| Crystal | Case | Functional | Remark | Result |
|---|---|---|---|---|
| the gas-phase dissociative ionization e⁻ + Nb(O)Et3 → NbEt3 + O⁺ + 2 e⁻ | - | B2GP-PLYP-D3(BJ)//ωB97X-D3(BJ) | not checked against measurements | 0 K thermochemical threshold energy 21.76 eV |
| Br-doped 2H-MoSe2 (P63/mmc) with 1% of Se sites substituted (3.2×10²⁰ cm⁻³) | layered crystal in bulk form, neutral dopant superlattice, r2SCAN+rVV10 cell parameters of the undoped host, SOC excluded | LAK on r²SCAN+rVV10 geometries | not checked against measurements | calculated EC − EV of the undoped host 1.063 eV |
| an extra V atom in amorphous Ru70Ta30 | relaxed from the largest voids, mean over sites | RPBE on r²SCAN geometries | not checked against measurements; a learned potential made the glass; some hops end in hardly any well | E_sol(TS) of the lowest-barrier hop, ref. bulk V 1.08 eV |
| aqueous deprotonation with ligand loss [Pb(C2H4NO2)(H2O)3]⁺ → [Pb(C2H4NO2)(OH)(H2O)] + H2O + H⁺ | ligand, in any protonation state: glycinate | r²SCAN-D4/SMD//B3LYP-D4 with 12 explicit outer waters | the same calculation in ωB97M-V/SMD missed its lab check; the method's mean absolute error on like measurements is 2.6 log units | −log Ka at 25 °C 3.0 |
| perovskite BaTiO3:Na,Ta (1 Na_Ba + 1 Ta_Ti per 8 f.u.) | a single stress-free quasirandom cell with Cm symmetry, pseudocubic lattice constants a ≤ b ≤ c | DFT (LDA) | not checked against measurements; includes local shifts around the defects | mean Ti polar displacement ⟨ua⟩ 0.078 Å; average b-axis polar displacement of titanium atoms 0.078 Å; mean Ti polar displacement along the c axis 0.083 Å |
| amorphous HfO2 with 6.7 F per nm² | surface Hf atom (bonded to 3 O and 3 F, and to O of the adsorbate; 2.7 Å below the adsorbate-free surface's top heavy atom) beside intact adsorbed Mo(CO)6, coverage 0.84 per nm² | r²SCAN ΔSCF on r²SCAN+rVV10 geometries | its lab check passed, but had no case like this; one small patch, and a learned potential made the glass; the surface is metastable, as it has a lower form; less sure for a transition metal in a compound | Hf 4f7/2 core-level shift with respect to the substrate line 0.81 eV; initial-state term of ΔEB(Hf 4f7/2) relative to the substrate line 0.68 eV; relaxation contribution to the Hf 4f7/2 chemical shift with respect to the substrate peak 0.13 eV |
| the reaction Ni(Me-amd)* + H* → Ni* + HMe-amd* on Al-terminated Ni2Al3(10-11) | HMe-amd: N,N'-dimethylacetamidine, Me-amd: N,N'-dimethylacetamidinate | r²SCAN+rVV10//rev-vdW-DF2 | the same calculation in rev-vdW-DF2 missed its lab check | energy barrier measured from the isolated adsorbed reactants 1.72 eV |
| rhombohedral perovskite lanthanum aluminum oxide | arsenic at an interstitial site (As_i), at the energy minimum of the migration path | DFT-PBEsol | rough, as the host's stress is far from linear; not checked against measurements | relaxation volume at charge +3, Fermi level at the top of the valence band 25.8 Å³; relaxation volume ΔV_rel of the +3 charge state, Fermi energy at the conduction band edge 22.3 Å³ |
| amorphous SiO2 surface at a coverage of 4.1 F atoms per nm² | Mo atom (bonded to 4 N) of intact adsorbed Mo(NtBu)2(NMe2)2, 0.69 nm⁻² coverage | HSE06 ΔSCF on r²SCAN+rVV10 geometries | not checked against measurements; one small patch, and a learned potential made the glass; the surface is metastable, as it has a lower form; less sure for a transition metal in a compound | core-level Mo 3d5/2 binding-energy shift (relative to Mo bonded to 4 N in gaseous Mo(NtBu)2(NMe2)2) 1.07 eV |
| amorphous In-Ga oxide (In:Ga = 1:2) | O atom (bonded to 3 Ga; 3.24 Å from the defect) at an O vacancy with one H 2.3 Å away (charge -1; as H on metal; the missing O was bonded to 1 In and 3 Ga; the metals nearest to the vacant site are Ga at 1.6 Å, Ga at 1.7 Å, Ga at 2.3 Å, In at 2.7 Å and Ga at 3.3 Å) | DFT-r2SCAN | not checked against measurements; a learned potential made the glass; metals trap two of the electrons, and in HSE06 such forms are almost never as stable as charge +1; without the cell's charged background, about 0.2 eV higher per unit of positive charge; with the core hole its sign may differ | ΔEB(O 1s, initial state) with respect to the pristine-film O average 0.26 eV; initial-state chemical shift of the O 1s XPS binding energy from the same atom's defect-free value 0.04 eV |
| layered hexagonal (held flat) AlN with O on 6.25% of the anion sites and compensating vacancies on 2.08% of the cation sites | clamped to the wurtzite phase's (0001) plane at +3% biaxial strain, Al47N45O3 cell | DFT-PBEsol | not checked against measurements | ΔE vs. wurtzite film 165.1 meV per formula unit |
| thermal ALD of RhSi on Si-terminated MnP-type RhSi(011) (axes b < a < c) from RhH(PF3)4, then SiH4, then H2 | doses: 10 Pa for 2 s then 100 Pa for 10 s then 100 Pa for 10 s, with 5 s purges | a mean-field microkinetic model on optB88-vdW//rev-vdW-DF2 (worse than guessing on published processes) | this model missed its lab check; growth from the precursor alone may be false; some by-products' volatility is assumed; self-limited growth, with solid SiP favoured | net Rh deposition per ALD cycle at 300 °C 0.24 atoms/nm²; net Si deposition per ALD cycle at 300 °C 0.32 atoms/nm²; net Rh deposition per ALD cycle at 400 °C 1.6 atoms/nm²; net Si deposition per ALD cycle at 400 °C 2.1 atoms/nm² |
| Si-O bond breaking by H3PO4(aq) in SiO2 modeled as a SiF3-OSiF3 cluster | with 3 extra explicit water molecules and 1 M etchant, via an associative route | ωB97M-V/C-PCM//B3LYP-D4 | this method missed its lab check | activation free energy at 25 °C (largest rise from the reactants or any earlier minimum) 36.5 kJ mol⁻¹; log10 of the pseudo-first-order Eyring rate constant per bond in s⁻¹ at 25 °C and 1 mol/L etchant 6.4 |
| elementary step Mo(C6H6)2(ads) → Mo(cyclo[CCHCHCHCHCH])(C6H6)(ads) + H(ads) on Mo(321) precovered with 1.2 C6H6 nm⁻² | in-plane cell area 1.67 nm² | optB88-vdW//rev-vdW-DF2 | the same calculation in rev-vdW-DF2 missed its lab check on clean surfaces' barriers; DFT didn't follow the whole path | saddle-point energy with respect to the gaseous reactant -3.59 eV |
| amidinate ligand loss from Al(CH3CH(CH2)CH3)(Me-amd)* to give Al(CH3CH(CH2)CH3)* and Me-amd* on Al/Ru-terminated RuAl(110) | Me-amd: N,N'-dimethylacetamidinate | harmonic transition-state theory on rev-vdW-DF2 | this method missed its lab check on barriers | log10(k1/s⁻¹), forward step, T = 200 °C 8.9; log10(k1/s⁻¹), forward step, T = 300 °C 9.4; log10(k1/s⁻¹), forward step, T = 400 °C 9.8; lg(k_rev/s⁻¹) at 300 °C, site-normalised, unit coverages 10.6 |
| interstitially incorporated Co in amorphous Ga2O3 | EF = Eg/2 above the VBM | DD-PBE0 on r²SCAN geometries | not checked against measurements; a learned potential made the glass; this method may prefer other sites | minimum-energy charge state q 2 e |